rev-vdW-DF2 run on an adatom of K on free-standing monolayer GaSe (remark: such values missed their lab check) finished: transition level above valence band (+1/-1) = 1.96 eV, transition level below conduction band (+1/-1) = -0.09 eV, transition level relative to the vacuum level (+1/-1) = -4.06 eV
r2SCAN ΔSCF run on a-In–Ga–Zn–O with cation ratio In:Ga:Zn = 3:2:1, In atom (neighbours O at 2.05, 2.15, 2.35 and 2.47 Å; H at 1.69 Å; nearest metal Ga at 3.12 Å; 1.69 Å from the defect) at an O vacancy holding one H (charge -1; as H on metal; the missing O was bonded to 2 In and 2 Ga; nearest metals Ga at 1.6 Å, Ga at 1.7 Å, In at 2.5 Å, In at 2.9 Å and In at 3.5 Å) (remark: not checked against measurements; a learned potential made the glass; metals trap two of the electrons, and in HSE06 such forms are almost never as stable as charge +1; includes a lasting rearrangement of the glass; without the cell's charged background, about 0.2 eV higher per unit of positive charge) finished: core-level In 3d binding-energy shift (relative to its element's mean in the defect-free film) = -0.09 eV
a mean-field microkinetic model on optB88-vdW//rev-vdW-DF2 (worse than guessing on published processes) run on thermal ALD of Ni on Ni(111) using Ni(CH2CHCH2)Cp followed by HCOOH, doses: 10 Pa for 2 s then 100 Pa for 10 s, with 5 s purges (remark: this model missed its lab check; the model has no sink for the precursor's carbon, so any that stays limits growth; no growth of Ni, with solid C favoured; that may be false, as this functional puts deposition too far uphill) finished: net Ni growth per cycle (100 °C) = 0.00 atoms/nm², net Ni growth per cycle (200 °C) = 0.00 atoms/nm², net Ni growth per cycle (300 °C) = 0.011 atoms/nm²
rev-vdW-DF2 run on cleavage of SiH2I2* into SiH2I* and I* on the (100) face of Co/Si-terminated CoSi predosed with 0.6 iPr-dad per square nanometre, 1.56 nm² cell, iPr-dad: 1,4-diisopropyl-1,4-diazabutadiene (remark: this method missed its lab check on clean surfaces' barriers) finished: reverse activation barrier from the separately adsorbed products = 0.81 eV, energy of the transition state relative to the gas-phase reactant = -2.49 eV
r2SCAN+rVV10 run on clean Cu2O(111) slab, C atom (in CH3AlCl; bonded to 3 H and Al) of reacted AlMe2Cl (split into CH3AlCl (on Cu and O) and CH3O (with O from the slab, with no bond to the surface)), surface coverage 0.81 nm⁻² (remark: another termination may be more stable; the surface is metastable, as it has a lower form; other products may be lower) finished: bond length C-H = 1.09 Å, bond length C-Al = 1.93 Å, height above the adsorbate-free surface's top heavy atom = 2.7 Å
transition-state theory with Eckart tunneling on CCSD(T)//ωB97X-D3(BJ) run on the gas-phase protolysis Ti(OH)2Cl2 + H2O → Ti(OH)3Cl + HCl (remark: the same calculation in ωB97M-V missed its lab check on rates; its basis overbinds saddles with such heavy atoms, so the barrier is probably too low) finished: log10 of the rate constant in cm³ molecule⁻¹ s⁻¹ (100 °C, high-pressure limit) = -18.1, log10 of the rate constant in cm³ molecule⁻¹ s⁻¹ (200 °C, high-pressure limit) = -17.1, log10 of the rate constant in cm³ molecule⁻¹ s⁻¹ (300 °C, high-pressure limit) = -16.5, log10 of the rate constant in cm³ molecule⁻¹ s⁻¹ (400 °C, high-pressure limit) = -16.0
rev-vdW-DF2 run on Al-terminated NiAl(100) with an adlayer of NH3, cell cross-section 1.0 nm^2 (remark: not checked against measurements) finished: mean adsorption energy per adsorbate (negative if bound) (1.0 per nm²) = -1.30 eV, mean adsorption energy per adsorbate (negative if bound) (2.0 per nm²) = -1.28 eV, mean adsorption energy per adsorbate (negative if bound) (3.0 per nm²) = -1.24 eV, mean adsorption energy per adsorbate (negative if bound) (4.0 per nm²) = -1.18 eV, mean adsorption energy per adsorbate (negative if bound) (5.0 per nm²) = -1.06 eV, mean adsorption energy per adsorbate (negative if bound) (6.0 per nm²) = -0.99 eV
r2SCAN meta-GGA run on heavily Se-doped Si3Ge (P-4m2) with 2.08% substitution on the Si sublattice (7.5×10²⁰ cm⁻³), ordered alloy, neutral dopant supercell, mm2 site bonded to 2 Si and 2 Ge, cell not relaxed after doping (undoped r2SCAN lattice) (remark: not checked against measurements; another form is close in energy, and other methods may prefer it) finished: mean nearest-neighbor distance of Se = 2.575 Å, shortest nearest-neighbor distance of Se = 2.520 Å, longest nearest-neighbor distance of Se = 2.631 Å, displacement of Se from the lattice site = 0.02 Å, mean nearest-neighbor distance of the replaced atom in the undoped host = 2.379 Å, mean linear lattice strain if the cell were freed = 0.142 %
RPBE//r2SCAN+rVV10 run on Rh(111) surface carrying 4.0 adsorbed iodine atoms per nm², with no termination before adsorption, reaction HI(g) → I(surface) + 1/2 H2(g), 0.75 nm^2 surface supercell (remark: r2SCAN+rVV10 missed its lab check; r2SCAN+rVV10's magnetism here may be an artefact) finished: mean reaction energy (from zero up to this coverage) = -1.50 eV
harmonic transition-state theory on rev-vdW-DF2 run on bond cleavage in adsorbed SiBr3Cl yielding SiBr3* + Cl* on the Mo/Si termination of tetragonal MoSi2(110) (remark: this method missed its lab check on barriers; the barrier may be too low, as DFT didn't follow the whole path) finished: log10 of the forward rate constant in s⁻¹ (200 °C) = 8.2, log10 of the forward rate constant in s⁻¹ (300 °C) = 9.0, log10 of the forward rate constant in s⁻¹ (400 °C) = 9.5, log10 of the backward rate constant in s⁻¹ (300 °C, per site at unit coverages) = 4.7, log10 of the reaction probability per collision from the gas (300 °C) = 0.0
r2SCAN meta-GGA run on Al1 Sc1 (Pm-3m, cubic), gallium diffusion by exchange with a vacancy, begun from Ga on an Sc site and an Sc vacancy, lowest pair configuration with Ga relocated to an Al site finished: Bader charge of Ga (at the transition state) = -1.65 e, magnetic moment of Ga (at the transition state) = 0 μB, relaxation volume (at the transition state) = -7.5 Å³, shortest Ga-Al distance (at the transition state) = 2.68 Å, shortest Ga-Sc distance (at the transition state) = 2.70 Å
HSE06 hybrid DFT run on monoclinic hafnium oxide (P21/c, monoclinic), lutetium–lutetium defect pair (Lu_Hf–Lu_Hf), total spin moment of 0 μB in the 0 charge state and 1 μB in the -1 charge state, with a metastable structure in the -1 charge state (remark: one charge is never the lowest (negative U)) finished: transition level above valence band (0/-1) = 1.55 eV, transition level below conduction band (0/-1) = 4.17 eV